| Compound | Symmetry | Case | Method | Os site moment, m(Os) [μ_B] | Defect relaxation volume [Å³] | Nearest Os–Al separation [Å] | Nearest Os–V separation [Å] |
|---|---|---|---|---|---|---|---|
| vanadium aluminum carbide (V₂AlC) | P6₃/mmc | Os at an interstitial site | r²SCAN | 0 | 17.3 | 2.26 | 2.48 |